Simulation summary

## hexagonal La2O3, vacancy-H pair (V_O–H_i), charge -3, spin 1, on the O site with 4 La at a mean 2.39 Å, about C3v symmetry, nucleus: H with 4 La at 2.28 to 2.38 Å, part of the defect, 2.28 Å from the atom with the most spin
HSE06 results
remark: not fully relaxed
weakest principal component of the ¹H hyperfine interaction: -2.23 MHz
intermediate-magnitude principal value of the ¹H hyperfine tensor: -2.23 MHz
¹H principal hyperfine coupling constant (largest in magnitude): -3.74 MHz

## cubic Y2O3 in Ia-3, Al on Y's site next to interstitial H, charge 0, spin 1/2, on the Y site with 6 O at a mean 2.28 Å, about C1 symmetry, nucleus: H with 1 O at 1.90 Å and 4 Y at 2.27 to 2.70 Å, part of the defect and with the most spin
HSE06 results
remark: this charge is never the stable one
weakest principal component of the ¹H hyperfine interaction: 955 MHz
intermediate-magnitude principal value of the ¹H hyperfine tensor: 960 MHz
¹H principal hyperfine coupling constant (largest in magnitude): 961 MHz

## alpha-Al2O3, Zr-H pair (Zr_Al–H_i), charge -1, spin 1/2, about C1 symmetry, nucleus: H with 1 Al at 1.68 Å and 1 Zr at 1.77 Å, part of the defect, 1.77 Å from the atom with the most spin
HSE06 results
weakest principal component of the ¹H hyperfine interaction: -8.00 MHz
intermediate-magnitude principal value of the ¹H hyperfine tensor: -24.1 MHz
¹H principal hyperfine coupling constant (largest in magnitude): -35.1 MHz

## orthorhombic HfO2 in Pca21, Ta-H pair (Ta_Hf–H_i), charge -1, spin 1/2, about C1 symmetry, nucleus: H with 1 Ta at 1.82 Å and 2 Hf at 2.02 to 2.44 Å, part of the defect, 1.82 Å from the atom with the most spin
HSE06 results
remark: the electron may be partly the host's own
weakest principal component of the ¹H hyperfine interaction: -10.4 MHz
intermediate-magnitude principal value of the ¹H hyperfine tensor: -29.1 MHz
¹H principal hyperfine coupling constant (largest in magnitude): -39.3 MHz